| crystal | space group | system | theory | remark | harmonic frequency ω [cm⁻¹] |
|---|---|---|---|---|---|
| HZO (HfZrO4) | Pc | Ga_Hf-C_O pair, polar orthorhombic phase, Hf and Zr in alternate (001) planes, charge +3, at a 3-fold site of O, C1 symmetry, local vibrational mode: the 2nd highest of 4 | PBEsol at r²SCAN's lattice | its lab check passed, but had no case like this; the structure may be metastable in r2SCAN | 943 |
| molybdenite (molybdenum disulfide) | P6_3/mmc | O_S-N_S pair, 2H polytype, at the measured lattice, charge -1, C3v symmetry, local vibrational mode: the 3rd highest of 3, shared by the defect's N and O | GGA-PBEsol | - | 520 |